First-principles data

When LiH2N [I-4, no. 82] is calculated with PBE+D3(BJ), the lattice constant a is 4.853 Å, the lattice constant c is 10.11 Å, the density is 1.282 g/cm³, the mean distance to the nearest neighbour is 1.284 Å and the shortest distance from Li to another atom is 2.022 Å. In experiments on it, a = 5.034, c = 10.256 Å (tetragonal) and the density is 1.18 g/cm³ (tetragonal).